DFT results

Formula & Space group & System & Method & Net spin on the atom (in its Voronoi cell) [electrons] \\
\hline
4H-SiC & P63mc & Sc on Si's site next to Si on C's site, 4H polytype, charge 0, spin 1/2, on the quasi-cubic site of C and the quasi-cubic site of Si, about C3v symmetry, nucleus: Si with 3 Si at 2.17 to 2.18 Å and 1 Sc at 2.53 Å, part of the defect and with the most spin & DD-PBE0 on HSE06 geometries & 0.453 \\